Si(111) with one chemisorbed fluorine atom on every atop site, recoil ejection of SiF from the surface, kick along the outward normal to the group SiF as a whole, which has 3 Si-Si bonds to the surface and whose Si lies 1.61 Å below the highest atom, 1.15 nm² cell at 0 K, one trajectory after a recoil of 7.628 eV by r2SCAN molecular dynamics → upward displacement of the SiF after 114.57 fs 3.52 Å
α-cristobalite SiO2(101) with 4.9 F per nm², recoil ejection of SiF from the surface, kick along the outward normal to the group SiF as a whole, which has 3 Si-O bonds to the surface and whose Si lies 1.45 Å below the highest atom, 1.63 nm² cell at 0 K, one trajectory after a recoil of 24.24 eV by r2SCAN molecular dynamics → upward displacement of the SiF after 5.45 fs 0.53 Å, upward displacement of the SiF after 11.11 fs 1.02 Å, upward displacement of the SiF after 18.4 fs 1.54 Å, upward displacement of the SiF after 26.95 fs 2.04 Å, upward displacement of the SiF after 37.5 fs 2.56 Å, upward displacement of the SiF after 48.12 fs 3.03 Å
Si0.5Ge0.5(100)-(2×1), with one H on each dimer atom, then modified (H replaced by F: 3.3 per nm²), recoil ejection of SiF from the surface, kick along the outward normal to the group SiF as a whole, which has 3 Si-Ge bonds to the surface and whose Si lies 1.52 Å below the highest atom, 1.22 nm² cell at 0 K, one trajectory after a recoil of 7.502 eV by r2SCAN molecular dynamics → upward displacement of the SiF after 107.8 fs 3.51 Å, upward displacement of the SiF after 134.8 fs 4.01 Å, upward displacement of the SiF after 166.3 fs 4.51 Å